Computed values

Task: estimate the r2SCAN result for the recoil ejection of F from the surface of initially bare Mo(100), then modified (added F: 5.1 per nm²) (kick along the outward normal to the F atom, which has 2 F-Mo bonds to the surface and is outermost, 0.79 nm² cell at 0 K).
Answer: mean length of its F-Mo bonds to the surface before the kick 2.14 Å, Bader charge on the kicked F atom before the kick -0.69 e and average Bader charge on the bonded Mo neighbours prior to recoil 0.24 e